crystal	symmetry	system	theory	remark	effective phonon energy at charge +2, +2/+1 configuration coordinate [meV]	Franck–Condon shift dFC in charge state +1, from the geometry of charge state +2 [eV]	S (q = +1, from the q = +2 geometry)	effective phonon energy at charge +1, +2/+1 configuration coordinate [meV]	free-to-bound emission linewidth at 0 K (electron capture in charge state +2) [eV]
α-quartz SiO2	P3221	Mg on Si's site next to Sn on Si's site, net spin 2 μB at charge +2 and 1 μB at charge +1, in a metastable form at charge +1	DFT (r2SCAN)	it has rearranged away from the named sites; the same atoms are lower as another defect; one charge would lose its carrier to a band; such values missed their lab check	27	1.07	26	32	0.59